Simulation summary

When MoF6 adsorbed on (110)-oriented W with a (2×1) superstructure of O in threefold hollows (one O per two surface W atoms) (1.13 nm² cell) is calculated with RPBE//r2SCAN+rVV10 (remark: not checked against measurements; includes a rearrangement of the surface), the non-dissociative adsorption energy (negative if bound) is 0.17 eV.
When a surface Ti atom (bonded to 7 Si, and to N of the adsorbate; 0.1 Å below the adsorbate-free surface's top heavy atom) beside intact adsorbed N2 on clean C54 TiSi₂(001) surface (coverage 0.64 per nm²) is calculated with RPBE ΔSCF on r2SCAN+rVV10 geometries (remark: its lab check passed, but had no case like this; the thin slab distorts; the surface is metastable, as it has a lower form; its calibration, in a metal, may not carry over; a bond of the surface opens), the binding energy Eb of the titanium 2p3/2 level with respect to the Fermi energy after calibration to one experimental line is 453.74 eV.
When Ta single atom + V_Se(top) in free-standing 1T-PtSe₂ monolayer (where it lands from above, in a periodic sheet of 47 atoms) is calculated with r2SCAN+rVV10, the top filled electronic level, measured from the vacuum level on the side where the atom sits is -5.34 eV and the energy of the lowest unoccupied state referenced to the atom-side vacuum level is -4.30 eV.
We ran r2SCAN on HSE06 geometries on a germanium-for-silicon substitution adjacent to hydrogen in an interstitial position in α-quartz SiO₂ (space group P3₂21) (charge 0, spin 1/2, about C1 symmetry, nucleus: Ge with 3 O at 1.74 to 1.80 Å, part of the defect and with the most spin) (remark: this charge is never the stable one; the isotropic part lacks core polarization) and found that its isotropic ⁷³Ge hyperfine constant is -719 MHz and its uniaxial part (A∥ − A_iso)/2 of the Ge-73 hyperfine tensor is -20.9 MHz.
We ran harmonic transition-state theory on r2SCAN+rVV10//rev-vdW-DF2 on the reaction CHC* → CH* + C* on Co/Si-terminated CoSi(100) precovered with 12.8 Si per nm² (1.17 nm² cell) (remark: the same calculation in rev-vdW-DF2 missed its lab check on clean surfaces' barriers; the barrier may be too high, as the path starts above the reactants' lowest state; the slab's lower magnetic state isn't used) and found that its base-10 logarithm of the forward reaction rate constant in s⁻¹ at 200 °C is -0.6, its base-10 logarithm of the forward reaction rate constant in s⁻¹ at 300 °C is 1.9 and its base-10 logarithm of the forward reaction rate constant in s⁻¹ at 400 °C is 3.6.
We ran DD-PBE0 on a-InGaZnO (In:Ga:Zn = 4:2:3) with one O atom replaced by N (at an O site originally bonded to Ga at 1.80 Å, Zn at 1.89 Å, In at 2.14 Å, Fermi level at the conduction band minimum, against ½N2 and ½O2) (remark: a learned potential made the glass; not checked against measurements, and a related check on crystals missed; a single hole may be bound too weakly; one site in one model) and found that its E_f (q = 0) is 4.90 eV.
We ran HISS on an O vacancy with added N near the interface of amorphous SiO2 on amorphous InGaZnO4 (model 2) (1.2 Å into the amorphous InGaZnO4 from interface 1) (remark: one site in one model; the defect moves or rebonds away from this site; a nearby site is lower; a lower structure may be missing; not checked against measurements) and found that its binding energy of N relative to a free N atom (positive if bound), charge state +2 before and after binding is 1.28 eV and its binding energy Eb referenced to an isolated N atom, positive for a bound state, for the Fermi level at the middle of the amorphous InGaZnO₄ band gap is 1.60 eV.
We ran B3LYP-D4/C-PCM on the second transition state in the aqueous cleavage of the Si-O bond of Si(CH3)2(OH)-OSi(OH)3 (a cluster model of a low-k organosilicate) by HF (3 further explicit waters, etchant at 1 mol/L, associative path; at this point: Si-O breaks and H transfer) and found that its silicon–oxygen separation along the bond to the leaving group is 2.018 angstrom and its imag. freq. (abs. value) is 243 cm-1.
When gaseous AlCl3(py) (name: trichloro(pyridine)aluminium) is calculated with B2GP-PLYP-D3(BJ)//ωB97X-D3(BJ) (remark: not checked against measurements), the vertical IE is 10.56 eV, the ionization energy (adiabatic) is 9.76 eV, the vertical EA is 0.77 eV, the adiabatic electron affinity (AEA) is 1.26 eV and the vertical detachment energy (VDE) of the anion is 1.55 eV.
We ran r2SCAN + a Boltzmann size-effect model on Ru2Si (space group Pnma) ((111) top surface, current along [1-10], single crystal with fully diffuse surfaces) (remark: not checked against measurements; its bulk resistivity comes from a calculation that missed its lab check) and found that its line resistivity at 295 K (5 nm CD, aspect ratio 1) is 69.1 μΩ·cm, its line resistivity at 295 K (10 nm CD, aspect ratio 1) is 57.5 μΩ·cm and its line resistivity at 295 K (20 nm CD, aspect ratio 1) is 51.5 μΩ·cm.
We ran transition-state theory on optB88-vdW//r2SCAN+rVV10 on H2 adsorbed on amorphous WO3 with 4.1 OH per nm² (a model of tungsten's native oxide), carrying the product of O-H* + MoO2Cl2 → O-MoO2Cl* + HCl (1.46 nm² cell) (remark: not checked against measurements; one patch of a glass that a learned potential made; the precursor's own reaction is doubtful) and found that its log10(k_des/s⁻¹) for molecular desorption at 150 °C is 12.3, its log10(k_des/s⁻¹) for molecular desorption at 250 °C is 12.2, its log10(k_des/s⁻¹) for molecular desorption at 350 °C is 12.2 and its log10(k_des/s⁻¹) for molecular desorption at 450 °C is 12.1.
When bis(cyclopentadienyl)dimethylhafnium adsorbed on a-Ta₂O₅ (4.7 OH/nm²) (1.27 nm² cell) is calculated with rev-vdW-DF2//r2SCAN+rVV10 (remark: not checked against measurements; one patch of a glass that a learned potential made; the slab has a lower form), the non-dissociative adsorption energy (negative if bound) is -1.15 eV.
When the band of the wag of CH2 bonded to C and N (mixed with the umbrella of CH3 bonded to C; 3 modes per cell) at the reacting site after the step Ge-H* + Hf(NEtMe)4 → Ge-Hf(NEtMe)3* + HNEtMe on H-terminated Ge(100)-(2×1) (one H per dimer atom) (1.3 nm² cell) is calculated with r2SCAN+rVV10 (remark: the product may have lower forms), the ω_harm (lowest mode of the band) is 1369 cm-1 and the position of the band's highest-lying mode in the harmonic approximation is 1377 cm-1.
When an yttrium-for-indium substitution in bixbyite In₂O₃ (in its lowest form at each charge) is calculated with r²SCAN (remark: not checked against measurements), the relaxation volume ΔV_rel of the 0 charge state is 4.6 Å³, the minimum dE_f/dε over defect orientations for biaxial tensile strain in the (001) plane, charge state 0 is -56 meV/%, the (dE_f/dε_∥)_max over orientations, (001) biaxial strain, tension positive, q = 0 is -44 meV/%, the dE_f/dε for uniaxial stress ∥ [110] (ε > 0 in tension, q = 0, min. over orientations) is -32 meV/% and the strain derivative of the defect formation energy for uniaxial stress along [110] (tensile strain positive), charge state 0, maximum over defect orientations is 2 meV/%.
When the gas-phase dissociative electron attachment e⁻ + SiBr(NMe2)3 → Si(NMe2)3⁻ + Br is calculated with B2GP-PLYP-D3(BJ)//ωB97X-D3(BJ) (remark: not checked against measurements), the Eth (thermochemical, 0 K) is 3.43 eV.
When the Ru(101̄1) surface with adsorbed 1,3-cyclohexadiene (0.93 nm² cell, chd: 1,3-cyclohexadiene) is calculated with RPBE//rev-vdW-DF2 (remark: not checked against measurements; at best metastable in rev-vdW-DF2), the average adsorption energy per adsorbate at a coverage of 1.1 nm⁻² (negative if bound) is -0.89 eV.